DFT results

crystal  functional  valence offset (film less substrate) [eV]  conduction offset (film less substrate) [eV]
Fm-3m KI(110) on Ia-3 In2O3(110)  r2SCAN+rVV10 with HSE06 band edges  0.567  2.68